First-principles data

At the DFT-HSE06 level, W_{Hf} in HZO (HfZrO4) (space group Pc, monoclinic) (net magnetization 1 μB (q = +1), 2 μB (q = 0)) shows a configuration-coordinate difference ΔQ between the q = +1 and q = 0 equilibrium geometries of 1.58 amu^½ Å and a largest atom displacement on changing charge state, +1/0 of 0.11 angstrom.

According to HSE06 on r²SCAN+rVV10 geometries, zincblende Ga0.75Sc0.25N with 16.7% La cation substitution (fully relaxed, single Ga28Sc12La8N48 SQS) (remark: not checked against measurements) has a VBO vs. wurtzite phase, anion-site alignment of -0.05 eV and a lowest unoccupied level relative to that of the wurtzite phase, aligned at the anions of -0.02 eV.

At the PBEsol on r²SCAN+rVV10 geometries level, a free-standing (-101) film of 8 cation layers cut from monoclinic (P21/c) ZrO2 (1×2 cell, bare) (remark: not checked against measurements) shows a surface formation energy (mean of both faces) of 1.3 J/m², a total energy relative to the bulk m-phase (P21/c) of 370.3 meV per cation and a magnitude of the vacuum potential step across the slab of 0.00 eV.

According to rev-vdW-DF2, an adatom of Al on free-standing monolayer 1T-HfSe2 has an equilibrium charge state at midgap of 1 e.